Simulation summary

| Formula | Space group | System | Functional | Remark | Result |
|---|---|---|---|---|---|
| β-SiC | - | substitutional Ti on the C site (TiC), defect charge +2, off-center Ti resembling an interstitial next to a vacancy, scattering by free carriers excluded, 1e20 defects per cm³ | PBEsol (partly with r²SCAN force constants) + T-matrix and Boltzmann transport | the same calculation in r2SCAN missed its lab check on dopants that give free carriers; the defect's scattering is probably a little low; may not be converged in the phonon mesh; from a small supercell, whose images affect the defect strongly | lattice contribution to thermal conductivity at 300 K including boundary scattering with Lb = 20 nm 23.8 W/m-K; lattice contribution to thermal conductivity at 300 K including boundary scattering with Lb = 100 nm 44.1 W/m-K; lattice contribution to thermal conductivity at 300 K including boundary scattering with Lb = 1000 nm 72.2 W/m-K |
| β-Ga2O3 | C2/m | substitutional C on the O site (CO), threefold-coordinated O site (two tetrahedral Ga neighbors), +4 charge state, C relaxed off-site, resembling an interstitial-vacancy pair, free-carrier scattering neglected, defect concentration 1×10²⁰ cm⁻³, directionally averaged | r²SCAN + T-matrix and Boltzmann transport | this method missed its lab check on dopants that give free carriers; the defect's scattering is probably a little low; rough, as a distortion around the defect is nearly unstable | lattice thermal conductivity at 300 K with defect scattering from force-constant changes only 9.56 W/m-K |
| α-Al2O3 | - | substitutional Nb on the Al site (NbAl), direction-averaged, q = +2, n_def = 1e20 cm⁻³, carrier-phonon scattering not included | HSE06 (partly with r²SCAN force constants) + T-matrix and Boltzmann transport | the same calculation in r2SCAN missed its lab check on dopants that give free carriers; the defect's scattering is probably a little low; may not be converged in the phonon mesh | lattice contribution to thermal conductivity at 300 K including boundary scattering with Lb = 20 nm 10.3 W/m-K; lattice contribution to thermal conductivity at 300 K including boundary scattering with Lb = 100 nm 15.6 W/m-K; lattice contribution to thermal conductivity at 300 K including boundary scattering with Lb = 1000 nm 22.3 W/m-K |
| diamond (C) | - | Cl substitutional (ClC), defect conc. 1E20/cm3, q = -1, 2 unpaired e⁻, excl. free-carrier scattering | r²SCAN + T-matrix and Boltzmann transport | this method missed its lab check on dopants that give free carriers; leaves out scattering by the defect's spin or reorientation | lattice contribution to thermal conductivity at 300 K including boundary scattering with Lb = 20 nm 58.2 W/m-K; lattice contribution to thermal conductivity at 300 K including boundary scattering with Lb = 100 nm 142 W/m-K; lattice contribution to thermal conductivity at 300 K including boundary scattering with Lb = 1000 nm 263 W/m-K |
| wurtzite AlN | P63mc | vacancy on Al's site, charge -3, no free-carrier scattering, 1e20 defects/cm³, averaged over directions | r²SCAN + T-matrix and Boltzmann transport | this method missed its lab check on dopants that give free carriers; the defect's scattering is probably a little low; a lower structure may have been missed; this charge state may not be the stable one | lattice contribution to thermal conductivity at 300 K including boundary scattering with Lb = 20 nm 25.6 W/m-K; lattice contribution to thermal conductivity at 300 K including boundary scattering with Lb = 100 nm 49.4 W/m-K; lattice contribution to thermal conductivity at 300 K including boundary scattering with Lb = 1000 nm 83.1 W/m-K |
| InP | - | substitutional F on the P site (FP), q = +2, F relaxed off-site, no electron–phonon scattering | PBEsol (partly with r²SCAN force constants) + T-matrix and Boltzmann transport | the same calculation in r2SCAN missed its lab check on dopants that give free carriers; the defect's scattering is probably a little low; rough, as it's largely extrapolated to long waves; rough, as an atom is too loosely held to be harmonic | lattice thermal conductivity (LTC) with 1 × 10^21 defects/cm^3 at T = 300 K 3.80 W/m-K |
| ZnInGaO4 | R3m | substitutional B on the In site (BIn), host modeled as ordered, neutral charge state, relaxed off-site geometry similar to B_i + neighboring vacancy, 1E20 defects/cc, directional avg. | PBEsol (partly with r²SCAN force constants) + T-matrix and Boltzmann transport | the same calculation in r2SCAN missed its lab check; the real, disordered material conducts heat much less well | lattice contribution to thermal conductivity at 300 K including boundary scattering with Lb = 20 nm 4.26 W/m-K; lattice contribution to thermal conductivity at 300 K including boundary scattering with Lb = 100 nm 6.71 W/m-K; lattice contribution to thermal conductivity at 300 K including boundary scattering with Lb = 1000 nm 10.9 W/m-K |
| cubic BAs | F-43m | interstitial F atom (F_i), 1×10²⁰ cm⁻³ of defects in the -1 charge state, neglecting phonon-carrier scattering | r²SCAN + T-matrix and Boltzmann transport | this method missed its lab check on dopants that give free carriers | lattice thermal conductivity κL at 300 K with the defect modeled as a massless force-constant perturbation 340 W/m-K |
| rutile SnO2 | P42/mnm | As on Sn's site, charge +1, no free-carrier scattering, 1e20 defects/cm³, averaged over directions | HSE06 (partly with r²SCAN force constants) + T-matrix and Boltzmann transport | the same calculation in r2SCAN missed its lab check on dopants that give free carriers | κL (300 K, defect mass perturbation only) 45.1 W/m-K |